First-principles data

At the r²SCAN level, Y₂Cu₄Zn₃Al in P4̄m2 shows a B_0 of 98 GPa. At the r²SCAN level, La₂NTeF in I4̄m2 shows a B_0 of 68 GPa. According to r²SCAN, Mg₂Ag in Fd3̄m has a B_0 of 58 GPa. At the r²SCAN level, Ba2CaAu3Sn4 in P-4m2 shows a B_0 of 54 GPa. At the r²SCAN level, La₄AlSi₃ in Pmm2 shows a B_0 of 63 GPa. At the r²SCAN level, Fe₄Zn₅ in I4/mmm shows a B_0 of 126 GPa. According to r²SCAN, Sc₂V₃Si₄ in P2₁/c has a B_0 of 139 GPa. At the r²SCAN level, Pd₂ZnAl in Fm3̄m shows a B_0 of 167 GPa. According to r²SCAN, Ca4Cu3Ag in Pmm2 has a B_0 of 40 GPa. At the r2SCAN+rVV10 level, CuGa₅Te₈ in C2 shows a B_0 of 38 GPa. According to r²SCAN, MgCu in Pm3̄m has a B_0 of 77 GPa. According to r²SCAN, UPtGe in Pnma has a B_0 of 120 GPa. According to r2SCAN+rVV10, In2Sn2Se5 in C2/m has a B_0 of 28 GPa. At the r2SCAN+U level, tetragonal perovskite bismuth cobaltate shows a B_0 of 89 GPa. At the r²SCAN level, La₃Fe₄Ga₄ in I4̄3m shows a B_0 of 75 GPa. At the r²SCAN level, AgCuHgSnS4 in I-4 shows a B_0 of 64 GPa. At the r²SCAN level, Zr₂TiSi₂ in P4/mbm shows a B_0 of 140 GPa. At the r²SCAN level, Ti₅CrGa₂ in P4̄m2 shows a B_0 of 115 GPa. According to r²SCAN, DyNiGe in Pnma has a B_0 of 114 GPa. According to r²SCAN, Y₃MnNi₈ in R3m has a B_0 of 134 GPa. At the r²SCAN level, Ca₂Cu₃AuGe₄ in P4̄m2 shows a B_0 of 87 GPa. At the r²SCAN level, Ta₄NiSi in I422 shows a B_0 of 232 GPa. According to r2SCAN+rVV10, C₂H₁₀AlB₅N₂O₁₀ in Pc has a B_0 of 40 GPa. At the r²SCAN level, La2ZrPd9 in P4/mmm shows a B_0 of 135 GPa.